Task: estimate the LAK with a full core hole on r2SCAN geometries result for an O atom (neighbours Zn at 1.89 Å (which has 4 O), Ga at 1.92 Å (4 O), Ga at 2.09 Å (6 O), In at 2.18 Å (6 O)) in am-InGaZnO4 (defect-free, quenched sample 6, 1 eV broadening, energy scale calibrated to ZnO's measured peak) (remark: not checked against measurements; a learned potential made the glass).
Answer: maximum cross-section σ_max of the 1st of 4 O K-edge absorption peaks 1.52 Mb, absolute height of the 2nd of 4 peaks in the oxygen K-edge absorption spectrum 0.81 Mb, absolute height of the 3rd of 4 oxygen K-edge absorption peaks 0.55 Mb and maximum cross-section of the 4th of 4 peaks in the O K-edge absorption spectrum 0.41 Mb